| Formula | Space group | System | expt. | Method | Remark | Result |
|---|---|---|---|---|---|---|
| HfTi2VSi8 | P1 | neutral Si vacancy (next to 2 Hf, 2 Si and 4 Ti), relative to the pure elements, supercell of 36 atoms | - | GAM | doubtful: it includes the strain energy of another functional's geometry | E_f 2.95 eV |
| Mg2AgInS4 | Cm | - | - | hybrid DFT (HSE06) | doubtful | mh* (harmonic average over directions) 0.900 m_e |
| Mn2FePtNi4 | Cmmm | - | - | hybrid DFT (HSE06) | - | D(E) averaged from about 0.4 eV below to about 0.4 eV above EF 0.300 states/eV per atom; electron spin polarization in an energy window around EF -30.13 %; maximum local spin moment 4.035 μB |
| Zn5S2SeTe2 | Cm | substitutional I impurity at the S site (site 1 of 2), substituted fraction x = 1/6 | - | hybrid DFT (HSE06) | doubtful: it includes the strain energy of another functional's geometry | energy of substitution 2.34 eV |
| Pb2Bi2Se5 | P-3m1 | substitutional Sb impurity at the Pb site, substituted fraction x = 1/8 | - | LAK | - | calculated largest Eg near the Fermi energy 0.947 eV; calculated energy of the lowest unoccupied state relative to the highest occupied state 0.000 eV |
| H3Fe2O3Cl | R-3m | Cu substituting for Fe (4-fold site), 1 in 8 | - | DFT (r2SCAN) | doubtful | calculated energy of the lowest unoccupied state relative to the highest occupied state 0.000 eV |
| (1 0 0)-oriented Nb3Al2 surface | P4/mbm | 10.4 Å thick layer | - | DFT (r2SCAN) | - | D(E) averaged from about 0.2 eV below to about 0.2 eV above EF 0.719 states/eV per atom |
| MoPt2Si2Ge | - | (010)-oriented film, with a thickness of about 9 Å, orientation given in the ordered crystal's own axes | - | hybrid DFT (HSE06) | - | calculated electronic band gap 0.00 eV |
| CaFeC | - | (100)-oriented film, thickness: approx. 12 Å, indexing: ordered cell, substitution: Sr for outermost Ca | - | DFT (r2SCAN) | - | work function φ 2.89 eV |
| Cu4In3Sn3BiSb | Pm | - | - | hybrid DFT (HSE06) | - | D(E) averaged from about 0.4 eV below to about 0.4 eV above EF 0.313 states/eV per atom |
| (1 1 0)-oriented NbRhCoGa surface | F-43m | 10.7 Å thick layer | - | DFT (PBEsol) | - | mean nearest-neighbour (NN) spacing 2.529 Å; height difference between the highest and lowest nuclei in the film 8.747 Å; shortest interatomic distance 2.395 Å |
| Ba3ScNb2O9 | P-3m1 | neutral Nb vacancy, relative to the pure elements, supercell of 30 atoms | - | DFT (r2SCAN) | - | E_f 12.68 eV |
| hexagonal lanthanum(III) bromide | - | substitutional O impurity at the Br site, O doping level: 16.7% | undoped LaBr3 (P63/m): band gap = 5.3 eV | hybrid DFT (HSE06) | doubtful: a hybrid seldom loses a moment, so this one has probably kept a false state from its start | calculated largest Eg near the Fermi energy 3.512 eV; calculated energy of the lowest unoccupied state relative to the highest occupied state 0.000 eV; total magnetic moment per cell 0.000 μB; maximum local spin moment 0.000 μB |
| (1 0 0)-oriented Ca2AlF8 surface | C2/m | 4.4 Å thick layer | - | HISS | doubtful: the average over energy may be far from the value at the Fermi level itself, and can even change the other way | D(E) averaged from about 0.2 eV below to about 0.2 eV above EF 0.499 states/eV per atom |
| (11-20)-oriented ZrCo2P2 surface | P-3m1 | 5.4 Å thick layer | - | DFT (r2SCAN) | - | work function φ 4.32 eV |
| Li4H16As3PC4O12 | P1 | - | - | r²SCAN+rVV10 | - | excess enthalpy over a mechanical mixture of P21/c LiH4PCO3 and P21/c LiH4AsCO3 0.468 meV atom⁻¹ |
| Hf2Zr2Se3STe4 | Cm | - | - | SevenNet-0 (machine-learned potential) | doubtful: it includes the strain energy of another functional's geometry | excess enthalpy over a mechanical mixture of P-3m1 HfZrSe2Te2 and P-3m1 HfZrS2Te2 -0.670 meV atom⁻¹ |
| Mn2CrGeS6 | R3 | neutral Mn vacancy (site 1 of 2), 30-atom cell | - | DFT (r2SCAN) | - | D(E) averaged from about 0.4 eV below to about 0.4 eV above EF 0.284 states/eV per atom; electron spin polarization in an energy window around EF 25.73 %; total magnetic moment per cell 26.94 μB; maximum local spin moment 4.025 μB |
| NaLi2Au3C6 | R32 | - | - | DFT (PBEsol) | doubtful | mh* (harmonic average over directions) 1.156 m_e |
| Nb3WMo4 | P4/mmm | neutral Mo vacancy (14-fold site), relative to the pure elements, supercell of 32 atoms | - | DFT (LDA) | doubtful: it includes the strain energy of another functional's geometry | E_f 4.12 eV |
| Rb2MgFeH6 | P-3m1 | - | - | DFT (r2SCAN) | - | bulk modulus K 23 GPa |
| Sc2RuCo | Fm-3m | - | - | PET-OMat-S (machine-learned potential) | - | V/N 15.9 Å³/atom |
| (11-20)-oriented LaIrCoO6 surface | P312 | 5.0 Å thick layer | - | DFT (PBEsol) | - | magnetic moment 0.33 Bohr magnetons per atom |
| barium monoxide (BaO) | P42/mnm | substitutional Sr impurity at the Ba site, substituted fraction x = 1/16 | - | hybrid DFT (HSE06) | doubtful: it includes the strain energy of another functional's geometry | energy of substitution -0.16 eV |